[DFT (r2SCAN)] tetragonal DyGa4V2 in I4/mmm, No. 139, (112) face: specific surface energy = 1.50 J m⁻²
[PBEsol+DMFT at 600 K] monoclinic HfN6Ta3 in P2_1/m, No. 11: relative DMFT spectral weight of the magnetic ions at the poorer gap edge (taken as 0 for no gap or a gap set by a wide band) = 0.00 %
[DFT (r2SCAN)] tetragonal Nb2O6Ta in P4_2/mnm, No. 136: enthalpy of formation = -2.81 eV atom⁻¹
[DFT (r2SCAN)] rhombohedral HfO6Sr4 in R-3c, No. 167: net magnetization = 0.00 μ_B/atom